According to r2SCAN, the cesium barium beryllium fluoride Cs2BaBe2F8 in R-3m has a m_e* of 0.52 m0.
According to r2SCAN+rVV10 shifted to the HSE06 gap, the cesium protactinium iodide CsPaI6 in R-3m has a long-wavelength index of refraction of 2.09, an optical permittivity ε_opt of 4.35, an index of refraction at 589 nm of 2.26, a long-wavelength birefringence of 0.008, a birefringence at a wavelength of 589 nm of 0.015 and an absorption threshold for vertical transitions at α = 1 μm⁻¹ of 2.41 eV.
According to r2SCAN, the barium silver gold arsenide Ba2AgAu3As4 in P-4m2 has a formation energy from the elements of -0.62 eV per atom.
At the r2SCAN+U level, the rubidium uranium plutonium oxide Rb3U2PuO9 in P3m1 shows an unsigned on-site spin magnetic moment (Pu, w/ SOC) of 3.37 μB.